r2SCAN predicts that a Ga atom (bonded to 4 O; 2.45 Å from the defect) at interstitial H (charge -1; as H on metal; nearest metals Ga at 1.5 Å, Ga at 2.5 Å, Zn at 2.8 Å, Ga at 3.3 Å and Ga at 3.4 Å) in a-InGaZnO4 at a low density of 5.53 g/cm³ (remark: not checked against measurements; a learned potential made the glass; usually not the lowest form at this charge; includes a lasting rearrangement of the glass; without the cell's charged background, about 0.2 eV higher per unit of positive charge; with the core hole its sign may differ) has a Ga 1s binding energy shift without final-state effects, relative to the Ga average in the defect-free film of -0.16 eV and an initial-state chemical shift of the Ga 1s XPS binding energy from the same atom's defect-free value of -0.05 eV.